First-principles data

With r2SCAN, we obtain for an O vacancy (charge +2) in amorphous In-Ga-Zn-O (In:Ga:Zn = 5:1:3) (remark: not checked against measurements; a learned potential made the glass; without the cell's charged background, about 0.2 eV higher per unit of positive charge; with the core hole its sign may differ; some sites aren't minima in HSE06; some sites include a lasting rearrangement of the glass) a mean of 16 per-site averages of the initial-state O 1s XPS binding energy shift for oxygen within 4 Å of the defect, with respect to the same atoms in its absence of 0.16 eV, a ΔBE(O 1s) (initial state, with defect minus without for the same atoms, mean over O at r ≤ 4 Å from the defect, min over 16 sites) of -0.09 eV and an initial-state O 1s core-electron binding energy shift (ΔCEBE) from the same atoms in the defect-free host, averaged over O within 4 Å of the defect, maximum of 16 sites sampled of 0.36 eV.
With r2SCAN, we obtain for an O atom (bonded to 1 Ga and 3 Zn; 2.88 Å from the defect) at an O vacancy (charge +2; the missing O was bonded to 1 Ga and 3 Zn; nearest metals Ga at 2.5 Å, Zn at 2.6 Å, Zn at 2.7 Å, Zn at 2.8 Å and Ga at 3.6 Å) in a-GaZnO (Ga:Zn = 1:1) (remark: not checked against measurements; a learned potential made the glass; includes a lasting rearrangement of the glass; without the cell's charged background, about 0.2 eV higher per unit of positive charge; with the core hole its sign may differ) an initial-state ΔBE(O 1s) vs. the O mean in the defect-free film of 0.58 eV and an initial-state contribution to the O 1s binding energy shift, referenced to the same atom with no defect present of 0.47 eV.
Calculations on an O atom (bonded to 2 In and 2 Zn; 3.80 Å from the defect) at interstitial H (charge -1; as a hydroxyl; nearest metals Zn at 2.3 Å, Zn at 2.5 Å, Zn at 2.6 Å, In at 2.7 Å and Zn at 3.0 Å) in a-InZnO (In:Zn = 1:3) with r2SCAN (remark: not checked against measurements; a learned potential made the glass; it may ionize in a larger cell; metals trap two of the electrons, and in HSE06 such forms are almost never as stable as charge +1; without the cell's charged background, about 0.2 eV higher per unit of positive charge; with the core hole its sign may differ) yield an initial-state ΔBE(O 1s) vs. the O mean in the defect-free film of 0.02 eV and an initial-state contribution to the O 1s binding energy shift, referenced to the same atom with no defect present of -0.04 eV.
With r2SCAN, we obtain for an O atom (bonded to 3 In; 3.84 Å from the defect) at an O vacancy holding two H (charge 0; as two H on metals; the missing O was bonded to 1 In, 1 Ga and 2 Zn; nearest metals Ga at 1.9 Å, Zn at 2.2 Å, In at 2.4 Å, Zn at 2.5 Å and Ga at 3.5 Å) in amorphous InGaZnO4 cooled from the melt at 3 K/ps (remark: not checked against measurements; a learned potential made the glass; with the core hole its sign may differ) an initial-state ΔBE(O 1s) vs. the O mean in the defect-free film of -0.56 eV and an initial-state contribution to the O 1s binding energy shift, referenced to the same atom with no defect present of 0.00 eV.
Calculations on an O atom (bonded to 4 In and 1 Ga; to 3 In and 1 Ga without the defect; 2.93 Å from the defect) at interstitial H (charge -1; as H on metal; nearest metals In at 1.8 Å, Ga at 1.8 Å, In at 3.1 Å, Ga at 3.1 Å and In at 3.4 Å) in amorphous In-Ga-Zn oxide (In:Ga:Zn = 3:1:1) with r2SCAN (remark: not checked against measurements; a learned potential made the glass; usually not the lowest form at this charge; without the cell's charged background, about 0.2 eV higher per unit of positive charge; with the core hole its sign may differ) yield an initial-state ΔBE(O 1s) vs. the O mean in the defect-free film of -0.08 eV and an initial-state contribution to the O 1s binding energy shift, referenced to the same atom with no defect present of -0.07 eV.
Calculations on an O atom (bonded to 2 In and 1 Zn; 2.62 Å from the defect) at interstitial H (charge -1; as H on metal; nearest metals Ga at 1.8 Å, In at 2.1 Å, Zn at 2.6 Å, Zn at 2.7 Å and In at 3.0 Å) in amorphous In-Ga-Zn oxide (In:Ga:Zn = 2:1:1) with r2SCAN (remark: not checked against measurements; a learned potential made the glass; usually not the lowest form at this charge; without the cell's charged background, about 0.2 eV higher per unit of positive charge; with the core hole its sign may differ) yield an initial-state ΔBE(O 1s) vs. the O mean in the defect-free film of -0.34 eV and an initial-state contribution to the O 1s binding energy shift, referenced to the same atom with no defect present of -0.14 eV.
Calculations on an O atom (bonded to 3 In and 1 Ga; 2.72 Å from the defect) at an O vacancy (charge 0; the missing O was bonded to 2 In, 1 Ga and 1 Zn; nearest metals Ga at 1.6 Å, In at 1.8 Å, Zn at 2.3 Å, In at 2.7 Å and In at 3.5 Å) in amorphous In-Ga-Zn-O (In:Ga:Zn = 5:1:6) with r2SCAN (remark: not checked against measurements; a learned potential made the glass; with the core hole its sign may differ) yield an initial-state ΔBE(O 1s) vs. the O mean in the defect-free film of 0.27 eV and an initial-state contribution to the O 1s binding energy shift, referenced to the same atom with no defect present of -0.03 eV.
Calculations on an O atom (bonded to 1 In and 2 Ga; to 1 In and 3 Ga without the defect; 2.50 Å from the defect) at interstitial H (charge -1; as H on metal; nearest metals Ga at 1.5 Å, Ga at 1.9 Å, Ga at 3.1 Å, Ga at 3.6 Å and In at 3.8 Å) in amorphous In-Ga-Zn-O (In:Ga:Zn = 2:3:1) with r2SCAN (remark: not checked against measurements; a learned potential made the glass; usually not the lowest form at this charge; includes a lasting rearrangement of the glass; without the cell's charged background, about 0.2 eV higher per unit of positive charge; with the core hole its sign may differ) yield an initial-state ΔBE(O 1s) vs. the O mean in the defect-free film of -0.03 eV and an initial-state contribution to the O 1s binding energy shift, referenced to the same atom with no defect present of 0.23 eV.
With r2SCAN, we obtain for an O atom (bonded to 2 Ga and 1 Zn; 3.52 Å from the defect) at interstitial H (charge -1; as a hydroxyl; nearest metals Zn at 2.5 Å, Ga at 2.5 Å, In at 2.7 Å, Ga at 2.8 Å and Ga at 2.8 Å) in amorphous In-Ga-Zn-O (In:Ga:Zn = 2:2:1) (remark: not checked against measurements; a learned potential made the glass; metals trap two of the electrons, and in HSE06 such forms are almost never as stable as charge +1; without the cell's charged background, about 0.2 eV higher per unit of positive charge; with the core hole its sign may differ) an initial-state ΔBE(O 1s) vs. the O mean in the defect-free film of -0.01 eV and an initial-state contribution to the O 1s binding energy shift, referenced to the same atom with no defect present of -0.18 eV.
Calculations on an O atom (bonded to 1 In and 2 Ga; 2.64 Å from the defect) at an O vacancy holding one H (charge +1; as H on metal; the missing O was bonded to 1 In, 1 Ga and 2 Zn; nearest metals Ga at 1.8 Å, Zn at 1.9 Å, In at 2.4 Å, Zn at 2.6 Å and Ga at 3.6 Å) in amorphous In-Ga-Zn-O (In:Ga:Zn = 1:3:2) with r2SCAN (remark: not checked against measurements; a learned potential made the glass; without the cell's charged background, about 0.2 eV higher per unit of positive charge; with the core hole its sign may differ) yield an initial-state ΔBE(O 1s) vs. the O mean in the defect-free film of 0.00 eV and an initial-state contribution to the O 1s binding energy shift, referenced to the same atom with no defect present of -0.02 eV.
Calculations on an O atom (neighbours Ga at 1.91 Å (which has 3 O), Zn at 2.11 Å (4 O), In at 2.12 Å (5 O), In at 2.31 Å (6 O); 2.36 Å from the defect) at an O vacancy (charge 0; the missing O was bonded to 1 In, 1 Ga and 1 Zn; nearest metals Ga at 1.4 Å, In at 1.8 Å, Zn at 2.4 Å, Zn at 3.2 Å and Zn at 3.3 Å) in amorphous In-Ga-Zn-O (In:Ga:Zn = 1:1:2) with r2SCAN (remark: not checked against measurements; a learned potential made the glass; with the core hole its sign may differ) yield an initial-state ΔBE(O 1s) vs. the O mean in the defect-free film of -0.34 eV and an initial-state contribution to the O 1s binding energy shift, referenced to the same atom with no defect present of 0.38 eV.
Calculations on an O atom (bonded to 3 In and 1 Ga; 3.90 Å from the defect) at interstitial H (charge -1; as a hydroxyl; nearest metals Ga at 2.4 Å, Ga at 2.5 Å, In at 2.7 Å, In at 2.7 Å and Ga at 2.7 Å) in amorphous In-Ga oxide (In:Ga = 1:1) with r2SCAN (remark: not checked against measurements; a learned potential made the glass; metals trap two of the electrons, and in HSE06 such forms are almost never as stable as charge +1; includes a lasting rearrangement of the glass; without the cell's charged background, about 0.2 eV higher per unit of positive charge; with the core hole its sign may differ) yield an initial-state ΔBE(O 1s) vs. the O mean in the defect-free film of 0.14 eV and an initial-state contribution to the O 1s binding energy shift, referenced to the same atom with no defect present of 0.13 eV.
With r2SCAN, we obtain for an O atom (neighbours Zn at 2.03 Å (which has 5 O), In at 2.09 Å (3 O), In at 2.11 Å (5 O), Zn at 2.14 Å (4 O); 2.93 Å from the defect) at an O vacancy (charge 0; the missing O was bonded to 3 In and 1 Zn; nearest metals In at 1.2 Å, Zn at 2.1 Å, In at 2.3 Å, In at 3.1 Å and In at 3.2 Å) in a-InZnO (In:Zn = 1:2) (remark: not checked against measurements; a learned potential made the glass; the structure isn't a minimum in HSE06; with the core hole its sign may differ) an initial-state ΔBE(O 1s) vs. the O mean in the defect-free film of -0.23 eV and an initial-state contribution to the O 1s binding energy shift, referenced to the same atom with no defect present of -0.30 eV.
Calculations on an O atom (neighbours Ga at 1.89 Å (which has 4 O), Ga at 1.89 Å (4 O), In at 2.27 Å (5 O), In at 2.47 Å (6 O)) in a-InGaO (In:Ga = 2:1) (quenched structure 1, no defects) with r2SCAN (remark: not checked against measurements; a learned potential made the glass) yield an initial-state ΔBE(O 1s) vs. the O mean in the defect-free film of 1.00 eV.
With r2SCAN, we obtain for an O atom (bonded to 1 Ga and 3 Zn; 3.89 Å from the defect) at interstitial H (charge -1; as a hydroxyl; nearest metals Zn at 2.2 Å, Ga at 2.3 Å, Zn at 2.5 Å, Zn at 2.6 Å and Zn at 2.7 Å) in amorphous Ga-Zn oxide (Ga:Zn = 1:5) (remark: not checked against measurements; a learned potential made the glass; metals trap two of the electrons, and in HSE06 such forms are almost never as stable as charge +1; includes a lasting rearrangement of the glass; without the cell's charged background, about 0.2 eV higher per unit of positive charge; with the core hole its sign may differ) an initial-state ΔBE(O 1s) vs. the O mean in the defect-free film of 0.39 eV and an initial-state contribution to the O 1s binding energy shift, referenced to the same atom with no defect present of 0.01 eV.
Calculations on an O atom (bonded to 4 In; 3.47 Å from the defect) at an O vacancy holding two H (charge +2; as one H on metal and a hydroxyl; the missing O was bonded to 4 In; nearest metals In at 2.0 Å, In at 2.3 Å, In at 2.4 Å, In at 3.0 Å and In at 3.7 Å) in amorphous In2O3 with r2SCAN (remark: not checked against measurements; a learned potential made the glass; without the cell's charged background, about 0.2 eV higher per unit of positive charge; with the core hole its sign may differ) yield an initial-state ΔBE(O 1s) vs. the O mean in the defect-free film of 0.38 eV and an initial-state contribution to the O 1s binding energy shift, referenced to the same atom with no defect present of 0.37 eV.
Calculations on an O atom (bonded to 2 In and 1 Ga; 3.81 Å from the defect) at an O vacancy holding one H (charge -1; as H on metal; the missing O was bonded to 2 In, 1 Ga and 1 Zn; nearest metals Ga at 2.1 Å, In at 2.1 Å, Zn at 2.4 Å, In at 2.5 Å and In at 3.6 Å) in amorphous In-Ga-Zn oxide (In:Ga:Zn = 3:2:1) with r2SCAN (remark: not checked against measurements; a learned potential made the glass; metals trap two of the electrons, and in HSE06 such forms are almost never as stable as charge +1; includes a lasting rearrangement of the glass; without the cell's charged background, about 0.2 eV higher per unit of positive charge; with the core hole its sign may differ) yield an initial-state ΔBE(O 1s) vs. the O mean in the defect-free film of 0.09 eV and an initial-state contribution to the O 1s binding energy shift, referenced to the same atom with no defect present of -0.45 eV.
Calculations on an O atom (bonded to 1 In, 1 Ga and 1 Zn; 2.77 Å from the defect) at interstitial H (charge +1; as a hydroxyl; nearest metals In at 2.5 Å, Zn at 2.5 Å, Zn at 2.5 Å, Ga at 2.7 Å and Ga at 3.0 Å) in amorphous In-Ga-Zn-O (In:Ga:Zn = 3:1:2) with r2SCAN (remark: not checked against measurements; a learned potential made the glass; without the cell's charged background, about 0.2 eV higher per unit of positive charge; with the core hole its sign may differ) yield an initial-state ΔBE(O 1s) vs. the O mean in the defect-free film of 0.08 eV and an initial-state contribution to the O 1s binding energy shift, referenced to the same atom with no defect present of 0.56 eV.
With r2SCAN, we obtain for an O atom (bonded to 1 In, 1 Ga and 1 Zn; 3.38 Å from the defect) at an O vacancy holding one H (charge +1; as H on metal; the missing O was bonded to 1 In, 1 Ga and 1 Zn; nearest metals Ga at 1.8 Å, In at 2.1 Å, Zn at 2.5 Å, Ga at 2.8 Å and Zn at 3.4 Å) in amorphous In-Ga-Zn oxide (In:Ga:Zn = 1:2:1) (remark: not checked against measurements; a learned potential made the glass; without the cell's charged background, about 0.2 eV higher per unit of positive charge; with the core hole its sign may differ) an initial-state ΔBE(O 1s) vs. the O mean in the defect-free film of -0.42 eV and an initial-state contribution to the O 1s binding energy shift, referenced to the same atom with no defect present of 0.01 eV.
With r2SCAN, we obtain for an O atom (bonded to 2 Ga; to 3 Ga without the defect; 1.61 Å from the defect) at interstitial H (charge -1; as a hydroxyl; nearest metals Ga at 2.4 Å, Ga at 2.4 Å, In at 2.5 Å, In at 2.6 Å and Ga at 3.0 Å) in a-InGaO (In:Ga = 1:5) (remark: not checked against measurements; a learned potential made the glass; metals trap two of the electrons, and in HSE06 such forms are almost never as stable as charge +1; without the cell's charged background, about 0.2 eV higher per unit of positive charge; with the core hole its sign may differ) an initial-state ΔBE(O 1s) vs. the O mean in the defect-free film of -0.43 eV and an initial-state contribution to the O 1s binding energy shift, referenced to the same atom with no defect present of -1.18 eV.
With r2SCAN, we obtain for an O atom (bonded to 3 In and 1 Zn; 3.19 Å from the defect) at an O vacancy (charge 0; the missing O was bonded to 2 In and 2 Zn; nearest metals In at 2.0 Å, In at 2.2 Å, Zn at 2.6 Å, Zn at 3.1 Å and In at 3.7 Å) in amorphous In-Ga-Zn-O (In:Ga:Zn = 2:1:2) (remark: not checked against measurements; a learned potential made the glass; it may ionize in a larger cell; with the core hole its sign may differ) an initial-state ΔBE(O 1s) vs. the O mean in the defect-free film of -0.43 eV and an initial-state contribution to the O 1s binding energy shift, referenced to the same atom with no defect present of -0.02 eV.
With r2SCAN, we obtain for an O atom (bonded to 3 In; to 3 In and 1 Zn without the defect; 1.94 Å from the defect) at an O vacancy (charge +2; the missing O was bonded to 4 In; nearest metals In at 1.8 Å, In at 2.3 Å, In at 2.7 Å, In at 2.7 Å and In at 3.4 Å) in amorphous In-Zn oxide (In:Zn = 1:1) (remark: not checked against measurements; a learned potential made the glass; the structure isn't a minimum in HSE06; includes a lasting rearrangement of the glass; without the cell's charged background, about 0.2 eV higher per unit of positive charge; with the core hole its sign may differ) an initial-state ΔBE(O 1s) vs. the O mean in the defect-free film of -0.01 eV and an initial-state contribution to the O 1s binding energy shift, referenced to the same atom with no defect present of -0.12 eV.
Calculations on an O atom (bonded to 2 In and 2 Ga; to 1 In and 2 Ga without the defect; 2.88 Å from the defect) at interstitial H (charge -1; as a hydroxyl; nearest metals In at 2.6 Å, Ga at 2.6 Å, In at 2.8 Å, In at 2.8 Å and In at 3.1 Å) in amorphous In-Ga oxide (In:Ga = 3:1) with r2SCAN (remark: not checked against measurements; a learned potential made the glass; it may ionize in a larger cell; metals trap two of the electrons, and in HSE06 such forms are almost never as stable as charge +1; includes a lasting rearrangement of the glass; without the cell's charged background, about 0.2 eV higher per unit of positive charge; with the core hole its sign may differ) yield an initial-state ΔBE(O 1s) vs. the O mean in the defect-free film of -0.26 eV and an initial-state contribution to the O 1s binding energy shift, referenced to the same atom with no defect present of 0.39 eV.